Task: estimate the PBE0-D3(BJ) result for gaseous MoO2I.
Answer: Mo-I bond length (central atom to ligand) 2.606 Å, Mo-O bond length (central atom to ligand) 1.671 Å, IAO partial charge of the central Mo atom 1.32 e and net Bader charge on the Mo center 2.02 e

Task: estimate the PBE0-D3(BJ) result for gaseous MoOI2.
Answer: Mo-I bond length (central atom to ligand) 2.612 Å, Mo-O bond length (central atom to ligand) 1.639 Å, IAO partial charge of the central Mo atom 1.07 e and net Bader charge on the Mo center 1.63 e

Q: What does ωB97X-D3(BJ) give for an intermediate of the proton-transfer (protolysis) reaction MoO2I2 + N2H4 → MoO2(NH2NH)I + HI in the gas phase (singlet, whose only reacting bonds are the old H-N and the new Mo-N)?
A: The interatomic distance R(Mo-I) for the bond cleaved during the reaction is 4.31 Å, the Mayer bond order of the Mo–I bond broken in the reaction is 0.04, the interatomic distance R(H-N) for the bond cleaved during the reaction is 1.07 Å, the Mayer bond order of the H–N bond broken in the reaction is 0.77, the Mo–N distance (bond formed in the reaction) is 2.11 Å and the Mayer bond order of the Mo–N bond formed in the reaction is 1.11.

Q: What does ωB97X-D3(BJ) give for the transition state of the gas-phase ligand exchange MoO2I2 + SiH2Cl2 → MoH(O)2I + SiHCl2I (singlet path)?
A: The Mo···I separation in the bond undergoing cleavage is 2.78 Å, the Mo-I Mayer bond order (breaking bond) is 0.61, the Si···H separation in the bond undergoing cleavage is 1.91 Å, the Si-H Mayer bond order (breaking bond) is 0.23, the interatomic distance R(Mo-H) of the incipient bond is 1.75 Å and the Mayer's bond order for the nascent molybdenum-hydrogen bond is 0.65.

Q: What does ωB97X-D3(BJ) give for the gas-phase ligand-exchange TS for MoO2I2 + SiH(CH3)3 → MoH(O)2I + SiI(CH3)3 (singlet path)?
A: The Mo···I separation in the bond undergoing cleavage is 2.77 Å, the Mo-I Mayer bond order (breaking bond) is 0.78, the Si···H separation in the bond undergoing cleavage is 1.74 Å, the Si-H Mayer bond order (breaking bond) is 0.33, the interatomic distance R(Mo-H) of the incipient bond is 1.75 Å and the Mayer's bond order for the nascent molybdenum-hydrogen bond is 0.53.